Task: estimate the r²SCAN result for Ga2Cu3Ti3 [Pmmm, #47].
Answer: Im ε_inter at ħω = 0.5 eV 50, Im ε_inter at ħω = 0.75 eV 42, Im ε_inter at ħω = 1 eV 31, Im ε_inter at ħω = 1.25 eV 26, Im ε_inter at ħω = 1.5 eV 23 and Im ε_inter at ħω = 2 eV 17

Q: What does r²SCAN give for CuSbOS [Pbcm, #57]?
A: The effective mass of electrons along the crystallographic a axis is 0.54 m0, the me*[001] is 0.62 m0 and the effective electron mass in the b direction is 0.89 m0.

Task: estimate the r2SCAN+rVV10 result for Pu3CdRb4S8 [R-3m, #166].
Answer: Pu–S nearest-neighbor distance 2.77 Å, Cd–S nearest-neighbor distance 2.78 Å and Rb–S nearest-neighbor distance 3.29 Å

Q: What does r2SCAN+rVV10 shifted to the HSE06 gap give for C17H16AgClN2 [P-1, #2]?
A: The E_onset (direct absorption, α = 1/μm) is 4.70 eV, the calculated onset energy in excess of the band gap Eg is 0.18 eV, the E_onset (direct absorption, α = 10/μm) is 5.31 eV, the absorption coefficient at 589 nm from direct transitions is 0.00 per μm and the theoretical maximum power conversion efficiency of a 0.5 μm thick solar cell from direct absorption is 0.0 %.